Computed values

Compound, Space group, Case, Method, Remark, Result
Si substituting for Al at the coincidence interface of RuAl(110) with Si-terminated 3C-SiC(111), -, "one solute atom per 1.64 nm², matched at 13:20 surface cells, rotated by 16.1°, SiC strained by 0.8% and -1.3%", DFT-PBEsol, "not checked against measurements; an idealized interface, with no sites tried inside the SiC", "segregation energy at the most stable site, relative to a substitutional site in bulk RuAl (negative = favorable segregation) -0.17 eV"
gaseous MoF(OH), -, name: fluoro(hydroxo)molybdenum, ωB97M-V//ωB97X-D3(BJ), -, spin multiplicity of the ground state 5
rhombohedral aluminium fluoride, -, silicon atom occupying a fluorine lattice site, DD-RSH-CAM, a charge may not be stable, emission FWHM at room temperature for hole capture in charge state +2 1.27 eV
gaseous Co(allyl)(CO), -, name: (allyl)(carbonyl)cobalt, B2GP-PLYP-D3(BJ)//ωB97X-D3(BJ), not checked against measurements; spin-contaminated, electron affinity (adiabatic) 0.76 eV
H2PO4⁻-mediated Si–O bond scission in the SiO2 model cluster Si(OSiH3)3-OH in water, -, "3 further explicit waters, etchant at 1 mol/L, associative path", B3LYP-D4/C-PCM, this method missed its lab check, free energy difference at 25 °C between the two points that fix the ωB97M-V barrier (upper minus lower) 58.8 kJ mol⁻¹
bare Co(0001) surface, -, "surface Co atom (bonded to 9 Co, and to O of the adsorbate; 0.2 Å above the adsorbate-free surface's top heavy atom; one of 6 alike) beside reacted MeSO3H (split into CH3O2S (on Co) and OH (on Co)), coverage 1.19 per nm²", r2SCAN ΔSCF on r2SCAN+rVV10 geometries, "its lab check passed, but had no case like this; its calibration, in a metal, may not carry over; other products may be lower; about the mean of a spin-split line", binding energy Eb of the cobalt 2p3/2 level with respect to the Fermi energy after calibration to one experimental line 778.28 eV
IGZO, "P2/m, no. 10", "aluminum atom occupying a zinc lattice site paired with fluorine at an interstitial site, Ga and Zn ordered in rows, charge 0, atom: F with 1 Al at 1.83 Å, 1 Ga at 1.90 Å, 1 Zn at 2.11 Å and 3 O at 2.28 to 2.33 Å, part of the defect", r2SCAN ΔSCF, "such values missed their lab check, which had only other elements", F 1s XPS chemical shift vs. F on the O site (q = +1) -0.58 eV; initial-state contribution to the F 1s core-level shift relative to substitutional F on the O site in charge state +1 -1.19 eV; final-state contribution to the F 1s core-level shift relative to F on the O site in charge state +1 0.61 eV
B impurity in the coherent twin boundary (Σ3 [1-10](111) symmetric tilt) of FCC Ir, -, "interstitial, 5.21 solute atoms per nm²", PBEsol + Landauer transport, the same calculation in r2SCAN missed its lab check on pure metals' clean boundaries; the solute hardly binds there; the solute's site lies off the boundary plane; may not be converged, "solute-induced increase in specific grain boundary resistance 0.129 fΩ m²; specific resistance 0.226 fΩ m²; mean reflection coefficient for electrons 30.2 %; area-normalised Landauer conductance, G/A 1.337 ×10¹⁵ S/m²"
an adlayer of Cp on Si-terminated IrSi(011) (axes b < a < c), -, 1.57 nm² cell, r2SCAN+rVV10//rev-vdW-DF2, not checked against measurements, "integral formation energy per adsorbate at 5.1 nm⁻², CH4(g)/H2(g) references 6.07 eV"
Cl2 on chlorine-terminated monoclinic HfO2(-111) with terminal and bridging Cl densities of 2.3 and 6.9 per nm², -, "coverage 0.76 per nm², intact", r2SCAN+rVV10, -, "Bader charge on the adsorbate (net, positive for electron loss) -0.05 e; vacuum level shift upon adsorption 0.10 eV"
Lu-doped wurtzite Al0.83Sc0.17N with Lu on 8.33% of cation sites, -, "stress-free, one quasi-random Al36Sc8Lu4N48 cell", DFT-PBEsol, the same calculation in r2SCAN+rVV10 missed its lab check, high-frequency dielectric constant perpendicular to the c axis 5.23; electronic dielectric constant along [0001] 5.50
4H polytype of SiC (P6₃mc) with bismuth substituted for 2.78% of its carbon atoms (1.3×10²¹ dopants per cm³), -, "periodic array of neutral dopants, site beside 4 Si (hexagonal), at the undoped r2SCAN lattice, site symmetry 3m, no spin-orbit coupling", TASK on r2SCAN geometries, "not checked against measurements; another form is close in energy, and other methods may prefer it; the valence band edge is ill-defined", calculated mean energy of the second-lowest majority-spin impurity band in the gap (above the valence band edge) 0.69 eV; calculated bottom of the second-lowest majority-spin impurity band in the gap (above the valence band edge) 0.30 eV; calculated top of the second-lowest majority-spin impurity band in the gap (above the valence band edge) 0.990 eV; filling of the second-lowest majority-spin impurity band in the gap 100 %; share on Bi of the second-lowest majority-spin impurity band in the gap 31 %; weight of the second-lowest majority-spin in-gap impurity band on the atoms neighboring Bi 14 %